Simulation summary

Within rVV10, As substituting for S (site 1 of 2) in GaSH (P1) (1 in 8) is found to have an energy of substitution of 2.14 eV. a Nb4AgSnC2(11-20) slab (P-6m2) (6.3 Å thick film) was studied in LDA, where its D(E) averaged from about 0.2 eV below to about 0.2 eV above E_F equals 0.677 states/eV per atom. Within PBEsol, a neutral Ga antisite on the Sn site (site 2 of 3) in Sr2Mg3GaSn4 (P-4m2) (30 atoms per supercell, pure elements as reference) (remark: doubtful) is found to have a defect formation enthalpy ΔH_f of 0.25 eV. The (100) surface of YbNi2P2 (I4/mmm) (9.6 Å film) was studied in HSE06 (remark: doubtful: it includes the strain energy of another functional's geometry), where its γ_surf equals 1.38 J/m². Within HISS, a (311) film of PtAl2 (about 7 Å thick) is found to have a calculated band gap E_g of 0.00 eV. Within mBEEF, a Li3TaO4(010) slab (C2/m) (7.6 Å thick film) (remark: doubtful: it includes the strain energy of another functional's geometry) is found to have a γ_surf of 1.40 J/m². Within HSE12s, an Al5NP3As(100) slab (Imm2) (3.8 Å thick film) (remark: doubtful: it includes the strain energy of another functional's geometry) is found to have a γ_surf of 0.77 J/m². Ti4TaMo3C6 (P1) was studied in HSE06, where its volume per atom equals 11.4 Å³ per atom. Within r2SCAN, an In3GaP4(100) slab (I-42m) (5.8 Å thick film) is found to have a γ_surf of 0.94 J/m². Within r2SCAN, a Sm2Ti2O5S2(101) slab (I4/mmm) (3.7 Å thick film) is found to have a largest local spin magnetic moment μ_spin of 5.034 Bohr magnetons. CeNiAlSi3 (Cmcm) was studied in HSE06, where its E_mix (ref. CeNiAl4 and CeNiSi4, both Cmcm) equals -11.57 meV/atom. Within PBEsol, SrFe2ZrO6 (Pmn2_1) (remark: not the ground state) is found to have a formation energy from the elements of -2.25 eV/atom. A neutral missing Ga atom (site 2 of 5) in Ga5AlAs3Sb3 (Pm) (24 atoms per supercell, pure elements as reference) was studied in LDA (remark: doubtful: it includes the strain energy of another functional's geometry), where its defect formation enthalpy ΔH_f equals 2.23 eV. Within HSE06@PBE, a LaCO(010) slab (C2/m) (7.9 Å thick film) is found to have a calculated lowest direct band-gap energy E_dir of 4.639 eV. Sn5Se7 (C2/m) was studied in PBEsol (remark: doubtful), where its D(E) averaged from about 0.4 eV below to about 0.4 eV above E_F equals 0.313 states/eV per atom. Within r2SCAN, Ag substituting for In (14-fold site) in SrCaLa2In4 (R-3m) (1 out of 16) is found to have an energy of substitution of 0.56 eV. Nb4WMo5 (P4/mmm) was studied in PBEsol, where its calculated band gap E_g equals 0.00 eV. Ag substituting for Rh in Y3IrRhPtZn3 (P3) (1 out of 6) was studied in HSE06, where its energy of substitution equals 1.35 eV. Within PET-MAD-S 1.6 (machine-learned potential), Mo2Ta3NbAl2C6 (Pm) is found to have a polycrystalline transverse sound velocity of 2.341 km s⁻¹ and an elastic Debye temperature θ_D of 349.0 K. Vanadium substituting for Mo (site 2 of 3) in Ti2Mo5 (R-3m) (1 out of 20) was studied in SevenNet-0 (machine-learned potential), where its energy of substitution equals 0.20 eV. Within r2SCAN+D3(BJ), H substituting for O (site 3 of 3) in β-SeO2 (Pmc2_1) (1 out of 16) is found to have a total spin moment per cell of 1 Bohr magnetons and a largest local spin magnetic moment μ_spin of 0.204 Bohr magnetons. Within HSE06, a neutral In vacancy (site 2 of 2) in In3Ga5Sb8 (P-4m2) (32-atom cell) is found to have a calculated largest E_g near the Fermi energy of 0.220 eV and a calculated HOMO-LUMO energy gap ΔE_HL of 0.000 eV. a Mo2Ru3Ni(11-20) slab (P3m1) (8.1 Å thick film) was studied in PBEsol, where its D(E) averaged from about 0.2 eV below to about 0.2 eV above E_F equals 1.189 states/eV per atom. Within LDA, Nb2VMo5 (I4/mmm) (remark: doubtful: it includes the strain energy of another functional's geometry) is found to have a formation energy from the elements of -0.06 eV/atom. Within r2SCAN, Zr6Bi2As (P31m) is found to have a D(E) averaged from about 0.4 eV below to about 0.4 eV above E_F of 0.771 states/eV per atom. Within HSE06, Tl substituting for Hg in AgHg2GaSe4 (I-42m) (1 out of 8) is found to have a calculated largest E_g near the Fermi energy of 0.262 eV and a calculated HOMO-LUMO energy gap ΔE_HL of 0.000 eV. In substituting for Si (next to 4 Si and 4 Zr) in ZrSi2 (C2/c) (1 out of 20) was studied in HSE06, where its energy of substitution equals 0.70 eV. Rb2PdH4 (I4/mmm) was studied in HSE06 (remark: doubtful), where its orientationally averaged effective hole mass (harmonic average) equals 8.105 m₀. Within AM05, the (11-20) surface of HgGa4As4S (R3m) (6.0 Å film) is found to have an E_vac − E_VBM of 5.16 eV. As2PTe3 (Cm) was studied in rVV10, where its formation energy from the elements equals 0.09 eV/atom. Within PBEsol, an atomically thin sheet of NiTa2Se6 (C2/m) (layer number N = 1) (remark: doubtful: it includes the strain energy of another functional's geometry) is found to have a formation energy from the elements of -0.62 eV/atom. a Zr5C4N(010) slab (Immm) (9.3 Å thick film) was studied in PBEsol, where its γ_surf equals 1.78 J/m².